First-principles data

crystal	space group	system	method	remark	result	experiment
hexagonal RbAg₄In₆	P6̄m2	-	WC	-	density of states within about 0.4 eV of the Fermi level 0.332 states/eV per atom	-
2H-SiC	P63mc	(11-20) surface, 4.6 Å film, hydrogen-capped	WC	doubtful: it includes the strain energy of another functional's geometry	surface energy relative to the bulk and H2 molecules -0.037 J/m²	-
LaYAl2O6	Imm2	Hg substituting for Al, 1 in 8	DFT-PBE	-	lattice constant a 5.389 Å; lattice constant b 7.802 Å; lattice constant c 5.418 Å; mean distance from the doped site to its 6 nearest neighbours 2.202 Å; change in volume per atom 5.276 %	-
rammelsbergite (nickel diarsenide)	-	(100)-oriented surface, 7.0 Å film	DFT-PBEsol	-	work function 4.86 eV	-
hexagonal MoSeTe	P6̄m2	Nb dopant on a Mo site (next to 6 Se), 1 in 8	hybrid DFT (HSE06)	-	calculated widest gap near the Fermi level 0.644 eV; calculated gap between filled and empty levels 0.000 eV	-
orthorhombic ordered Sn₀.₅Si₀.₅O₂	Cmmm	Bi dopant on a Sn site, 1 in 4	DFT-PBEsol	doubtful	net spin moment of the cell 0.251 μB; largest spin moment on one atom 0.057 μB	-
(100) tetragonal ordered Ba₀.₅Sr₀.₅F₂ surface	P4/nmm	4.2 Å film	HSE06@PBE	-	calculated smallest direct gap 7.714 eV	-
trigonal SnSSe	P3m1	two-dimensional crystal, 2 layers	LAK	doubtful	electron affinity 5.43 eV	-
trigonal YAl₃In₂N₆	P3m1	O dopant on a N site (site 1 of 6), 1 in 24	DFT-PBEsol	-	lattice constant a 3.102 Å; lattice constant c 15.37 Å; mean distance from the doped site to its 6 nearest neighbours 2.267 Å; change in volume per atom -0.348 %	-
cubic carbon	Fd3̄m	-	DFT-PBEsol	-	calculated band gap 4.35 eV	band gap 5.4 eV (diamond, 0 K)
(0001) trigonal tin dioxide surface	P3₂21	6.3 Å film	MS2	-	ionization energy 7.91 eV	SnO2 (P42/mnm): ionisation energy 8.6 eV
monoclinic ordered In₀.₃Ga₀.₃Al₀.₄Sb	Pm	-	DFT-PBEsol	doubtful: the gap is so narrow that the bands may be inverted	hole mass (harmonic mean over directions) 0.073 m_e	-
(100) orthorhombic ordered Sn₀.₂₅Si₀.₂₅Ge₀.₅ surface	Pmn2₁	6.2 Å film, hydrogen-capped	DFT (r2SCAN)	-	surface energy relative to the bulk and H2 molecules 0.288 J/m²	-
orthorhombic ScBN₂	Pmn2₁	-	DFT-PBE	doubtful: it includes the strain energy of another functional's geometry	formation energy -1.16 eV per atom	-
orthorhombic TiGeO₄	Cmmm	Pd dopant on a Ge site, 1 in 4	DFT-PBEsol	-	calculated widest gap near the Fermi level 0.857 eV; calculated gap between filled and empty levels 0.857 eV	-
tetragonal Mg₂Ag	I4/mmm	Sn dopant on a Mg site, 1 in 18	DFT (r2SCAN)	doubtful	substitution energy 0.42 eV	-